{"formula": "C_O in orthorhombic Hf₀.₅Zr₀.₅O₂ between TiN(111) electrodes with 5.6 extra O per nm²", "case": "at interface 2, 1.4 Å away from the last atomic plane of the electrode, bonded to 3×Ti and 1×Zr, 6.3×10¹³ cm⁻²", "xc": "LAK", "remark": "one site in one model", "number of Bader electrons that the electrode gains from the defect": -0.60, "Bader charge of the C atom [e]": -2.01}
{"formula": "an O vacancy in a stack of monoclinic HfO2(001) between TiN(111) electrodes", "case": "0.9 Å from the electrode's outer plane at interface 2, at a site bonded to 1 Hf + 3 Ti, 6.3×10¹³ per cm²", "xc": "r²SCAN", "remark": "one site in one model", "number of Bader electrons that the electrode gains from the defect": 0.81, "shortest distance across the vacancy, Hf-Ti [Å]": 2.84}
{"formula": "interstitial O in a stack of amorphous ZrO2 between TiN(001) electrodes", "case": "2.0 Å from the electrode's outer plane at interface 2, 8.6×10¹³ per cm²", "xc": "GGA-PBEsol", "remark": "one site in one model; the defect moves or rebonds away from this site", "number of Bader electrons that the electrode gains from the defect": -0.19, "Bader charge of the O atom [e]": -1.27}